First-principles data

At the r2SCAN+rVV10//rev-vdW-DF2 level, the dissociation of adsorbed Si$_2$Cl$_6$ into adsorbed SiCl$_2$SiCl$_3$ and adsorbed Cl on the Si-terminated (011) surface of PtSi (b < a < c setting) precovered with 15.8 Si per nm² (1.58 nm² cell) (remark: the same calculation in rev-vdW-DF2 missed its lab check on clean surfaces' barriers; the search may have missed a lower arrangement of the layer; DFT didn't follow the whole path; it binds differently on the clean surface) shows a coverage-induced shift of the transition-state energy from its clean-surface value, both relative to the gas phase of 0.14 eV.
At the G0W0@ωB97X-D3(BJ)//ωB97X-D3(BJ) level, gaseous RhCp(py) (name: (cyclopentadienyl)(pyridine)rhodium) (remark: not checked against measurements) shows an ionisation energy of occupied level 19, counted from the highest, degenerate levels grouped of 19.6 eV, an ionisation energy of occupied level 20, counted from the highest, degenerate levels grouped of 20.1 eV, an ionisation energy of occupied level 21, counted from the highest, degenerate levels grouped of 22.6 eV, an ionisation energy of occupied level 22, counted from the highest, degenerate levels grouped of 23.3 eV, an ionisation energy of occupied level 23, counted from the highest, degenerate levels grouped of 25.1 eV and an ionisation energy of occupied level 24, counted from the highest, degenerate levels grouped of 27.1 eV.
According to RPBE at r2SCAN's lattice, a $\mathrm{Al_{Zr}}$ center in ordered Hf$_{0.5}$Zr$_{0.5}$O$_2$ (No. 7) (polar orthorhombic phase, Hf and Zr in alternate (001) planes, charge -1, C1 symmetry) has an average Al–O bond length (3 bonds of the defect Al, 96-site supercell, single k-point) of 1.939 Å.
According to optB88-vdW, boron nitride (BN) (No. 194) (layered hexagonal structure, in shear on (0001) along [2-1-10], other stresses relaxed) (remark: the same calculation in r2SCAN+rVV10 missed its lab check) has an ideal shear strength (ISS) taken as the first peak in true stress of 0.36 GPa.
According to optB88-vdW//rev-vdW-DF2, NbH3Cp2 adsorbed on Si-terminated NbSi2(10-12) precovered with 4.9 I per nm² (2.05 nm² cell) (remark: the same calculation in rev-vdW-DF2 missed its lab check on clean surfaces; the surface itself rearranges; the clean surface was searched harder than the layer) has a shift in adsorption energy vs. the clean surface (positive if weaker) of 0.26 eV.
According to DFT-HSE06, a $\mathrm{K_{Ga}}$ center in monoclinic gallium(III) oxide (on the Ga site with 6 O neighbours at a mean 2.00 Å, net spin 1 μB at charge +1 and 0 μB at charge 0) (remark: the same atoms are lower as another defect; the carrier changes its orbital on the way; the host also self-traps holes; from an extrapolated curve; such barriers missed their lab check, and real ones can be far lower) has a classical h⁺ capture barrier (CCD curve crossing, q$_{initial}$ = 0) of 0.00 eV.
According to r2SCAN+rVV10, SiH2(NEt2)2 adsorbed on fluorinated bixbyite In2O3(111), with 3.4 bridging F per nm² (coverage 0.56 per nm², intact) (remark: at best metastable, as a reacted form is lower in r2SCAN+rVV10; a bond of the surface opens) has a shortest bond from adsorbate N to surface In of 2.36 Å, a shortest bond from adsorbate H to surface In of 1.93 Å, a shortest bond from adsorbate Si to surface O of 1.73 Å, a largest Δr(Si–H) upon adsorption of 0.213 Å, a largest Δr(Si–N) upon adsorption of 0.128 Å and a largest Δr(C–N) upon adsorption of 0.037 Å.
At the RPBE level, ZrSi2 (Cmcm) (C49 structure, axes c < a < b, in tension along [001], other stresses relaxed) (remark: the same calculation in r2SCAN missed its lab check; in r2SCAN an instability sets in before the peak) shows a theoretical tensile strength, taken at the first true-stress peak of 24.5 GPa.